Simulation summary

With RPBE//rev-vdW-DF2, we obtain for single N atom on the Ru(0001) surface bearing 3.1 MeC(NMe)2 per nm² (1.59 nm² cell, Me-amd: N,N'-dimethylacetamidinate) (remark: the same calculation in rev-vdW-DF2 missed its lab check on clean surfaces) a formation energy (against NH3(g) and H2(g)) of 0.26 eV.
Calculations on an O atom (bonded to 3 In and 1 Zn; 2.68 Å from the defect) at an O vacancy (charge 0; the missing O was bonded to 3 In and 1 Zn; nearest metals Zn at 1.5 Å, In at 2.1 Å, In at 2.1 Å, In at 2.6 Å and In at 3.5 Å) in amorphous In-Ga-Zn oxide (In:Ga:Zn = 2:1:1) with LAK on r2SCAN geometries (remark: such values missed their lab check; a learned potential made the glass; it may ionize in a larger cell) yield a quadrupole coupling C_Q of ¹⁷O of 1.46 MHz.
Calculations on Ni(CH2CHCH2)Cp adsorbed on Ni/Si-terminated NiSi(010) (axes b < a < c) with detailed balance with unit sticking on r2SCAN+rVV10//rev-vdW-DF2 (remark: the same calculation in rev-vdW-DF2 missed its lab check on binding energies) yield a log10 of the desorption rate constant in s⁻¹ (200 °C) of -13.6, a log10 of the desorption rate constant in s⁻¹ (300 °C) of -7.9 and a log10 of the desorption rate constant in s⁻¹ (400 °C) of -3.9.
With DFT-PBEsol, we obtain for the band of the C-H stretch of CH3 bonded to N (the lower in wavenumber of 2 such; one mode per cell) at the reacting site after the step HfCp(NMe2)3 → Hf(C5H5)(NMe2)2* + NMe2* on pristine Si(100) in the p(2×2) asymmetric-dimer structure (1.2 nm² cell) (remark: the product may have lower forms) a mean length of the stretching bonds of 1.115 Å.
Calculations on a Zn atom (neighbours O at 1.89, 1.90, 1.91 and 2.26 Å; nearest metal Zn at 2.89 Å; 2.17 Å from the defect) at interstitial H (charge +1; as a hydroxyl; nearest metals Zn at 2.2 Å, Zn at 2.4 Å, Zn at 2.4 Å, Zn at 2.7 Å and In at 2.7 Å) in amorphous InZnO_x (In/Zn = 1/5) with DFT-r2SCAN (remark: such values missed their lab check; a learned potential made the glass; includes a lasting rearrangement of the glass) yield a quadrupole coupling C_Q of ⁶⁷Zn of 37.4 MHz and a field-gradient asymmetry η of 0.42.
Calculations on one impact of a neutral 50 eV Ar atom on pristine W(110) (incident at 75° from the normal, on a line that passes 1.83 Å from W at the top and 1.43 Å from W at the top, slab at 0 K, depths below the host's highest atom, negative above it) with r2SCAN molecular dynamics (remark: one trajectory, not a mean) yield a kinetic energy of the slab (at 0.8 fs) of 0.00 eV, a kinetic energy of the slab (at 5 fs) of 0.00 eV, a kinetic energy of the slab (at 9.2 fs) of 0.00 eV, a kinetic energy of the slab (at 13.4 fs) of 0.00 eV, a kinetic energy of the slab (at 17.6 fs) of 0.00 eV and a kinetic energy of the slab (at 21.8 fs) of 0.00 eV.
With r2SCAN+rVV10, we obtain for a regular near-interface Si–Si bond in SiO2/Si(001) model 3 (1.6 Å into the Si from interface 1, total charge 0, reaction: Si-Si + HCl → Si-Cl + H-Si) (remark: one path at one site in one model; more than one step, with one saddle converged; not checked against measurements) an energy of the transition state relative to the neutral site alone and HCl in the gas of 1.60 eV.
With DFT-r2SCAN, we obtain for a Zn atom (bonded to 4 O; 2.66 Å from the defect) at interstitial H (charge -1; as H on metal; nearest metals Zn at 1.7 Å, Zn at 1.7 Å, Zn at 2.6 Å, Zn at 2.7 Å and Zn at 3.0 Å) in a-In–Ga–Zn–O with cation ratio In:Ga:Zn = 2:1:3 (remark: such values missed their lab check; a learned potential made the glass; usually not the lowest form at this charge; includes a lasting rearrangement of the glass) a quadrupole coupling C_Q of ⁶⁷Zn of 30.3 MHz and a field-gradient asymmetry η of 0.26.
Calculations on a surface In atom (bonded to 3 P, and to Cl of the adsorbate; 0.2 Å below the adsorbate-free surface's top heavy atom) beside reacted SiH2Cl2 (split into ClH2Si (on P) and Cl (on In)) on InP(110) (clean surface) (coverage 0.68 per nm²) with r2SCAN+rVV10 (remark: other products may be lower) yield a shortest bond length In-P of 2.52 Å, a longest bond length In-P of 2.66 Å and a bond length In-Cl (to the adsorbate) of 2.38 Å.
With r2SCAN+rVV10, we obtain for a shorted capacitor of tetragonal (P4mm) BaTiO3 (001) on SrO-ended SrRuO3(001) and under SrO-ended SrMoO3(001) (17 cation planes thick, ending in TiO2, cubic perovskite SrRuO3 and cubic perovskite SrMoO3 strained to fit the film, abrupt single-domain model, polarized away from the top interface, planes counted from the interface that the polarization points away from) (remark: not checked against measurements) a density of states at the Fermi level in cation plane 13 of 0.00033 per eV per cation, a density of states at the Fermi level in cation plane 14 of 3.1e-05 per eV per cation, a density of states at the Fermi level in cation plane 15 of 0.0044 per eV per cation, a density of states at the Fermi level in cation plane 16 of 0.0014 per eV per cation and a density of states at the Fermi level in cation plane 17 of 0.076 per eV per cation.
Calculations on a surface O atom (bonded to 3 Zn, and to Al of the adsorbate; 0.2 Å below the adsorbate-free surface's top heavy atom) beside the adsorbed product of the step AlMe2* → AlMe* + Me* (earlier: AlMe3 monomer dissociates at its bond to Me) on bare wurtzite ZnO(10-10) surface (coverage 0.75 per nm²) with r2SCAN ΔSCF on r2SCAN+rVV10 geometries (remark: its lab check passed, but had no case like this; the product may have lower forms) yield a core-level O 1s binding energy (from the vacuum level of the adsorbate-free surface, calibrated to one measured line) of 535.24 eV, a core-level O 1s binding-energy shift (relative to the substrate's own line) of -0.23 eV, an initial-state part of the O 1s shift (relative to the substrate's own line) of -0.60 eV and a final-state (screening) part of the O 1s shift (relative to the substrate's own line) of 0.37 eV.
Calculations on the dipolar dissociation (DD) channel e⁻ + Mn(NH2)(CO)3 → [NH2]⁻ + [Mn(CO)3]⁺ + e⁻ (gas phase) with r2SCAN-D4//ωB97X-D3(BJ) (remark: not checked against measurements) yield a thermochemical threshold energy at 0 K of 10.20 eV.